Calculated properties

formula; space group; case; method; result
orthorhombic perovskite lanthanum indate; -; partner: Ag(001), face: (1 0 0); r²SCAN+rVV10; r2SCAN+rVV10 work of adhesion W_ad with Ag(001) 1.06 J m-2
BaCuScTe3; Cmcm; -; r²SCAN+rVV10; "r2SCAN+rVV10 work of adhesion W_ad with Ag(001) 0.76 J m-2; excess energy per unit area of the interface with silver (001) at the r²SCAN+rVV10 level 1.02 J m-2; W_ad/W_coh with Ag(001) (r²SCAN+rVV10) 0.30"
Cd4SeS3; Pmn21; -; r²SCAN+rVV10; r2SCAN+rVV10 work of adhesion W_ad with Ag(001) 0.88 J m-2
SrAs2O6; P-31m; -; r²SCAN+rVV10; "r2SCAN+rVV10 work of adhesion W_ad with Ag(001) 0.54 J m-2; excess energy per unit area of the interface with silver (001) at the r²SCAN+rVV10 level 1.69 J m-2; W_ad/W_coh with Ag(001) (r²SCAN+rVV10) 0.21"